DFT results

crystal, space group, case, theory, remark, result
ditantalum nitride, P-3m1, "isolated [10-10] nanowire with a diameter of 0.82 nm, made, wire stoichiometry Ta14N7, 21 atoms in the 1D unit cell", RPBE on rescaled r2SCAN geometries, not checked against measurements, excess energy with respect to bulk at 0 K 1.100 eV/atom; effective surface energy γ_eff at 0 K (excess energy per nominal area) 2.65 J m-2
Ni, Fm-3m, "free-standing 0.47 nm diameter [111] nanowire, 10 atoms per repeat", RPBE on rescaled PBEsol geometries, not checked against measurements, excess energy with respect to bulk at 0 K 1.214 eV/atom; effective surface energy γ_eff at 0 K (excess energy per nominal area) 2.09 J m-2
ScAl, Pm-3m, "free-standing 1.01 nm diameter [110] nanowire, 20 atoms per repeat, as Al10Sc10", r²SCAN, "not checked against measurements; magnetic here, unlike the bulk, perhaps spuriously", excess energy with respect to bulk at 0 K 0.748 eV/atom; effective surface energy γ_eff at 0 K (excess energy per nominal area) 1.58 J m-2
PtAl2, Fm-3m, "free-standing 0.58 nm diameter [100] nanowire, 9 atoms per repeat, as Al6Pt3", RPBE on rescaled r2SCAN geometries, not checked against measurements, excess energy with respect to bulk at 0 K 1.021 eV/atom; effective surface energy γ_eff at 0 K (excess energy per nominal area) 1.34 J m-2
NbSi2, P6222, "free-standing 0.43 nm thick (10-11) film, 11 atomic layers, both faces Si-terminated and cut 0.67 Å above the next Si layer", r²SCAN, "not checked against measurements; the relaxation wasn't fully converged; magnetic here, unlike the bulk, perhaps spuriously", "per-atom excess energy E_exc vs. bulk (0 K, extra atoms vs. diamond Si) 0.846 eV/atom; surface energy per nominal area at 0 K (excess atoms referenced to diamond-cubic Si) 1.99 J m-2"
tantalum nitride, Fm-3m, "isolated [110] nanowire with a diameter of 0.59 nm, made, wire stoichiometry Ta4N4, 8 atoms in the 1D unit cell", RPBE on rescaled r2SCAN geometries, not checked against measurements, excess energy with respect to bulk at 0 K 0.724 eV/atom; effective surface energy γ_eff at 0 K (excess energy per nominal area) 1.58 J m-2
zirconium disilicide, Cmcm, "isolated [001] nanowire with a diameter of 0.59 nm, made, wire stoichiometry Zr2Si4, 6 atoms in the 1D unit cell", RPBE on rescaled r2SCAN geometries, not checked against measurements, excess energy with respect to bulk at 0 K 1.002 eV/atom; effective surface energy γ_eff at 0 K (excess energy per nominal area) 1.40 J m-2
Al3Os2, I4/mmm, "isolated [110] nanowire with a diameter of 0.77 nm, made, wire stoichiometry Al9Os6, 15 atoms in the 1D unit cell", RPBE on rescaled r2SCAN geometries, not checked against measurements, excess energy with respect to bulk at 0 K 0.953 eV/atom; effective surface energy γ_eff at 0 K (excess energy per nominal area) 2.10 J m-2